Simulation summary

| crystal | symmetry | case | theory | remark | result |
|---|---|---|---|---|---|
| cristobalite-like GeSe2 | #122 | phosphorus in an interstitial position (P_{i}) | r2SCAN+rVV10 with HSE06 band edges | a lower state may be missing; a charge may not be stable | zero-phonon line (ZPL) for electron capture at q = 0 1.35 eV; lattice reorganization energy λ (e⁻ capture, initial q = 0) 0.67 eV; ⟨ħω⟩ (e⁻ capture, initial q = 0) 11 meV; lower bound on the Huang–Rhys factor S for electron capture in charge state 0 58.2; classical barrier for nonradiative electron capture in the 0 charge state 0.17 eV; emission FWHM at 300 K for electron capture in charge state 0 0.44 eV |
| B-Ta2O5 | - | zirconium incorporated on the tantalum sublattice (ZrTa) | DD-RSH-CAM | a charge may not be stable; this method missed its lab check on levels | zero-phonon line (ZPL) for electron capture at q = 0 3.96 eV; lattice reorganization energy λ (e⁻ capture, initial q = 0) 1.79 eV; ⟨ħω⟩ (e⁻ capture, initial q = 0) 53 meV; lower bound on the Huang–Rhys factor S for electron capture in charge state 0 34.0; classical barrier for nonradiative electron capture in the 0 charge state 0.66 eV; E_em (radiative e⁻ capture, initial charge 0) 2.17 eV |
| ZrO2 | #137 | ruthenium incorporated on the zirconium sublattice (RuZr) | DFT-HSE06 | - | ZPL energy for hole capture by the -1 charge state 3.11 eV; Franck–Condon shift for hole capture at charge -1 0.97 eV; average vibrational quantum for hole capture by a center of charge -1 65 meV; lower-bound Huang-Rhys factor for capture of a hole by the defect with charge -1 14.9; ΔE_b (classical, nonradiative hole capture, q = -1) 1.17 eV; free-to-bound emission peak (radiative hole capture, initial q = -1) 2.14 eV |
| Y3Al5O12 garnet | - | ruthenium incorporated on the yttrium sublattice (RuY) | DD-RSH-CAM | - | ZPL energy for hole capture by the -1 charge state 4.22 eV; Franck–Condon shift for hole capture at charge -1 1.62 eV; average vibrational quantum for hole capture by a center of charge -1 57 meV; lower-bound Huang-Rhys factor for capture of a hole by the defect with charge -1 28.5; ΔE_b (classical, nonradiative hole capture, q = -1) 1.05 eV; free-to-bound emission peak (radiative hole capture, initial q = -1) 2.61 eV |
| ferroelectric LiTaO3 | - | zirconium incorporated on the tantalum sublattice (ZrTa) | r2SCAN with HSE06 band edges + a polaron self-interaction correction | this method missed its lab check on levels | zero-phonon line (ZPL) for electron capture at q = 0 4.40 eV; lattice reorganization energy λ (e⁻ capture, initial q = 0) 1.40 eV; ⟨ħω⟩ (e⁻ capture, initial q = 0) 56 meV; lower bound on the Huang–Rhys factor S for electron capture in charge state 0 24.7; classical barrier for nonradiative electron capture in the 0 charge state 1.62 eV; emission FWHM at 300 K for electron capture in charge state 0 0.74 eV |
| alpha-Ga2O3 | - | tungsten in an interstitial position (W_{i}) | DD-RSH-CAM | a lower state may be missing; an unsure finite-size correction; this method missed its lab check on levels | zero-phonon line (ZPL) for electron capture at q = +6 3.12 eV; lattice reorganization energy λ (e⁻ capture, initial q = +6) 1.05 eV; ⟨ħω⟩ (e⁻ capture, initial q = +6) 93 meV; lower bound on the Huang–Rhys factor S for electron capture in charge state +6 11.4; classical barrier for nonradiative electron capture in the +6 charge state 1.01 eV; E_em (radiative e⁻ capture, initial charge +6) 2.07 eV |
| rock-salt MgO | - | cerium incorporated on the magnesium sublattice (CeMg) | r2SCAN with HSE06 band edges | an unsure finite-size correction; not checked against measurements | ZPL energy for hole capture by the +1 charge state 3.29 eV; Franck–Condon shift for hole capture at charge +1 0.97 eV; average vibrational quantum for hole capture by a center of charge +1 84 meV; lower-bound Huang-Rhys factor for capture of a hole by the defect with charge +1 11.5; ΔE_b (classical, nonradiative hole capture, q = +1) 1.39 eV; FWHM at 300 K of the luminescence from hole capture by a centre of charge +1 0.70 eV |
| wurtzite AlN | #186 | gadolinium incorporated on the aluminum sublattice (GdAl) | DD-RSH-CAM | - | zero-phonon line (ZPL) for electron capture at q = +1 5.52 eV; lattice reorganization energy λ (e⁻ capture, initial q = +1) 0.81 eV; ⟨ħω⟩ (e⁻ capture, initial q = +1) 73 meV; lower bound on the Huang–Rhys factor S for electron capture in charge state +1 11.1; classical barrier for nonradiative electron capture in the +1 charge state 6.85 eV; E_em (radiative e⁻ capture, initial charge +1) 4.71 eV |
| rutile (TiO2) | - | palladium in an interstitial position (Pd_{i}) | r2SCAN with HSE06 band edges | a lower state may be missing; a charge may not be stable | ZPL energy for hole capture by the +3 charge state 1.79 eV; Franck–Condon shift for hole capture at charge +3 0.93 eV; average vibrational quantum for hole capture by a center of charge +3 63 meV; lower-bound Huang-Rhys factor for capture of a hole by the defect with charge +3 14.7; ΔE_b (classical, nonradiative hole capture, q = +3) 0.20 eV; FWHM at 300 K of the luminescence from hole capture by a centre of charge +3 0.62 eV |
| fluorite CaF2 | - | nickel in an interstitial position (Ni_{i}) | r2SCAN with HSE06 band edges | a lower state may be missing; an unsure finite-size correction | zero-phonon line (ZPL) for electron capture at q = +2 4.88 eV; lattice reorganization energy λ (e⁻ capture, initial q = +2) 2.04 eV; ⟨ħω⟩ (e⁻ capture, initial q = +2) 47 meV; lower bound on the Huang–Rhys factor S for electron capture in charge state +2 43.4; classical barrier for nonradiative electron capture in the +2 charge state 0.98 eV; emission FWHM at 300 K for electron capture in charge state +2 0.86 eV |
| ordered Sc0.125Al0.875N | #8 | rhenium incorporated on the scandium sublattice (ReSc), ordered alloy | r2SCAN with HSE06 band edges | - | ZPL energy for hole capture by the +1 charge state 2.72 eV; Franck–Condon shift for hole capture at charge +1 0.68 eV; average vibrational quantum for hole capture by a center of charge +1 75 meV; lower-bound Huang-Rhys factor for capture of a hole by the defect with charge +1 9.1; ΔE_b (classical, nonradiative hole capture, q = +1) 1.53 eV; FWHM at 300 K of the luminescence from hole capture by a centre of charge +1 0.56 eV |
| zinc-blende ZnSe | #216 | chromium incorporated on the zinc sublattice (CrZn) | r2SCAN with HSE06 band edges | this method missed its lab check on levels | zero-phonon line (ZPL) for electron capture at q = +1 1.60 eV; lattice reorganization energy λ (e⁻ capture, initial q = +1) 0.29 eV; ⟨ħω⟩ (e⁻ capture, initial q = +1) 22 meV; lower bound on the Huang–Rhys factor S for electron capture in charge state +1 13.0; classical barrier for nonradiative electron capture in the +1 charge state 1.48 eV; emission FWHM at 300 K for electron capture in charge state +1 0.30 eV |
| ordered In0.125Al0.875N | #8 | ruthenium incorporated on the indium sublattice (RuIn), ordered alloy | r2SCAN with HSE06 band edges | - | ZPL energy for hole capture by the 0 charge state 2.98 eV; Franck–Condon shift for hole capture at charge 0 0.70 eV; average vibrational quantum for hole capture by a center of charge 0 80 meV; lower-bound Huang-Rhys factor for capture of a hole by the defect with charge 0 8.7; ΔE_b (classical, nonradiative hole capture, q = 0) 1.87 eV; FWHM at 300 K of the luminescence from hole capture by a centre of charge 0 0.58 eV |
| cubic diamond (C) | - | substitutional aluminum impurity (AlC) | r2SCAN with HSE06 band edges | this method missed its lab check on levels | zero-phonon line (ZPL) for electron capture at q = 0 4.06 eV; lattice reorganization energy λ (e⁻ capture, initial q = 0) 0.12 eV; ⟨ħω⟩ (e⁻ capture, initial q = 0) 147 meV; lower bound on the Huang–Rhys factor S for electron capture in charge state 0 0.8; classical barrier for nonradiative electron capture in the 0 charge state 31.31 eV; emission FWHM at 300 K for electron capture in charge state 0 0.32 eV |
| 3C-SiC | #216 | molybdenum incorporated on the silicon sublattice (MoSi) | DD-RSH-CAM | - | ZPL energy for hole capture by the 0 charge state 1.33 eV; Franck–Condon shift for hole capture at charge 0 0.31 eV; average vibrational quantum for hole capture by a center of charge 0 92 meV; lower-bound Huang-Rhys factor for capture of a hole by the defect with charge 0 3.4; ΔE_b (classical, nonradiative hole capture, q = 0) 0.82 eV; free-to-bound emission peak (radiative hole capture, initial q = 0) 1.01 eV |
| C-type Y2O3 | - | cerium incorporated on the yttrium sublattice (CeY), at the 8a Wyckoff position with 6 O nearest neighbours, average distance 2.28 Å | DFT-HSE06 | not checked against measurements | ZPL energy for hole capture by the 0 charge state 3.11 eV; Franck–Condon shift for hole capture at charge 0 1.18 eV; average vibrational quantum for hole capture by a center of charge 0 65 meV; lower-bound Huang-Rhys factor for capture of a hole by the defect with charge 0 18.1; ΔE_b (classical, nonradiative hole capture, q = 0) 0.79 eV; free-to-bound emission peak (radiative hole capture, initial q = 0) 1.93 eV |
| Ge4Se3S | P-1 | C on S's site, an ordered alloy | r2SCAN+rVV10 with HSE06 band edges | - | zero-phonon line (ZPL) for electron capture at q = 0 1.17 eV; lattice reorganization energy λ (e⁻ capture, initial q = 0) 1.23 eV; ⟨ħω⟩ (e⁻ capture, initial q = 0) 21 meV; classical barrier for nonradiative electron capture in the 0 charge state 0.00 eV |
| wurtzite BeO | - | silicon incorporated on the oxygen sublattice (SiO) | DD-RSH-CAM | - | ZPL energy for hole capture by the 0 charge state 6.28 eV; Franck–Condon shift for hole capture at charge 0 1.25 eV; average vibrational quantum for hole capture by a center of charge 0 109 meV; lower-bound Huang-Rhys factor for capture of a hole by the defect with charge 0 11.5; ΔE_b (classical, nonradiative hole capture, q = 0) 5.07 eV; free-to-bound emission peak (radiative hole capture, initial q = 0) 5.03 eV |
| alpha-Al2O3 | - | tantalum incorporated on the aluminum sublattice (TaAl) | DD-RSH-CAM | - | ZPL energy for hole capture by the +1 charge state 5.55 eV; Franck–Condon shift for hole capture at charge +1 1.22 eV; average vibrational quantum for hole capture by a center of charge +1 94 meV; lower-bound Huang-Rhys factor for capture of a hole by the defect with charge +1 13.0; ΔE_b (classical, nonradiative hole capture, q = +1) 3.84 eV; free-to-bound emission peak (radiative hole capture, initial q = +1) 4.33 eV |
| zinc-blende BP | F-43m | Co on B's site | DFT-HSE06 | this method missed its lab check on levels | ZPL energy for hole capture by the -1 charge state 1.06 eV; Franck–Condon shift for hole capture at charge -1 0.12 eV; average vibrational quantum for hole capture by a center of charge -1 78 meV; lower-bound Huang-Rhys factor for capture of a hole by the defect with charge -1 1.6; ΔE_b (classical, nonradiative hole capture, q = -1) 1.79 eV; free-to-bound emission peak (radiative hole capture, initial q = -1) 0.93 eV |
| zinc-blende GaP | #216 | tin incorporated on the phosphorus sublattice (SnP) | DFT-HSE06 | not checked against measurements | zero-phonon line (ZPL) for electron capture at q = 0 1.56 eV; lattice reorganization energy λ (e⁻ capture, initial q = 0) 0.28 eV; ⟨ħω⟩ (e⁻ capture, initial q = 0) 32 meV; lower bound on the Huang–Rhys factor S for electron capture in charge state 0 8.6; classical barrier for nonradiative electron capture in the 0 charge state 1.47 eV; E_em (radiative e⁻ capture, initial charge 0) 1.28 eV |
| ordered Ge0.25Si0.75 | #115 | sulfur incorporated on the germanium sublattice (SGe), ordered alloy | r2SCAN with HSE06 band edges | this method missed its lab check on levels | zero-phonon line (ZPL) for electron capture at q = +2 0.56 eV; lattice reorganization energy λ (e⁻ capture, initial q = +2) 0.06 eV; emission FWHM at 300 K for electron capture in charge state +2 0.13 eV |
| ordered Ga0.125Al0.875N | #8 | ruthenium in an interstitial position (Ru_{i}), ordered alloy | DD-RSH-CAM | a lower state may be missing; this method missed its lab check on levels | ZPL energy for hole capture by the +1 charge state 3.85 eV; Franck–Condon shift for hole capture at charge +1 1.13 eV; average vibrational quantum for hole capture by a center of charge +1 78 meV; lower-bound Huang-Rhys factor for capture of a hole by the defect with charge +1 14.5; ΔE_b (classical, nonradiative hole capture, q = +1) 1.64 eV; free-to-bound emission peak (radiative hole capture, initial q = +1) 2.72 eV |
| 3R-MoS2 | #160 | boron in an interstitial position (B_{i}) | DFT-HSE06 | a lower state may be missing; a charge may not be stable; this method missed its lab check on levels | zero-phonon line (ZPL) for electron capture at q = 0 0.77 eV; lattice reorganization energy λ (e⁻ capture, initial q = 0) 0.05 eV; E_em (radiative e⁻ capture, initial charge 0) 0.72 eV; emission FWHM at 300 K for electron capture in charge state 0 0.11 eV |